Computed values

1. ZrSiO4 (space group I41/amd), La on Zr's site next to a vacancy of O, charge -2, spin 1/2, about Cs symmetry, nucleus: Zr with 7 O at 2.13 to 2.32 Å, with the most spin: DD-PBE0 on HSE06 geometries (remark: not checked against measurements) quadrupole coupling eQVzz/h of ⁹¹Zr 23.3 MHz
2. monoclinic ZrO2, F at the O position adjacent to N at the O position, charge -1, spin 1/2, on the O site with 4 Zr at a mean 2.21 Å and the O site with 3 Zr at a mean 2.09 Å, about C1 symmetry, nucleus: Zr with 7 O at 2.05 to 2.30 Å, 3.3 Å from the atom with the most spin: HSE06 hybrid DFT (remark: not checked against measurements) quadrupole coupling eQVzz/h of ⁹¹Zr -21.3 MHz, field-gradient asymmetry η 0.39